Compound  Symmetry  System  Method  Result
beryllium (Be)  P6_3/mmc, hexagonal  (11-20) face, film thickness 3.4 Å  PBE  density of states within about 0.2 eV of the Fermi level 0.157 states/eV per atom
RhMnP4  P2/m, monoclinic  (110) face, film thickness 9.7 Å  LDA  density of states within about 0.2 eV of the Fermi level 0.528 states/eV per atom; spin polarisation near the Fermi level -12.21 %; largest spin moment on one atom 0.397 μB
Cu2NiCo3  C2/m, monoclinic  -  PBE  density of states within about 0.2 eV of the Fermi level 1.320 states/eV per atom; spin polarisation near the Fermi level -75.28 %; largest spin moment on one atom 1.746 μB
ScBN2  C2/m, monoclinic  (001) face, film thickness 14.6 Å  PBE  density of states within about 0.2 eV of the Fermi level 0.132 states/eV per atom
Zr5CN4  I4/mmm, tetragonal  -  PBE  density of states within about 0.2 eV of the Fermi level 0.307 states/eV per atom; shear modulus (Hill average) 156.3 GPa; Young's modulus (Hill average) 386.4 GPa; elastic constant C11 444.5 GPa; elastic constant C12 178.7 GPa; elastic constant C13 111.0 GPa
NbTiSi4  Amm2, orthorhombic  (010) face, film thickness 3.5 Å  PBE  density of states within about 0.2 eV of the Fermi level 0.938 states/eV per atom
IrTiSi2  Pmc2_1, orthorhombic  -  r2SCAN+rVV10  density of states within about 0.2 eV of the Fermi level 0.568 states/eV per atom
Ta2TiSi6  C222, orthorhombic  -  vdW-DF2  density of states within about 0.2 eV of the Fermi level 0.239 states/eV per atom